DFT results

- amorphous InGaZnO_x (In/Ga/Zn molar ratio 1/4/1), Ga atom (bonded to 5 O; to 6 O without the defect; 2.35 Å from the defect) at an O vacancy holding one H (charge +1; as H on metal; the missing O was bonded to 3 Ga; nearest metals Ga at 1.7 Å, Ga at 1.9 Å, Ga at 2.4 Å, Ga at 3.6 Å and Ga at 3.8 Å): r²SCAN (remark: such values missed their lab check; a learned potential made the glass) ⁷¹Ga quadrupole coupling constant (C_Q) 14.3 MHz, quadrupolar asymmetry 0.39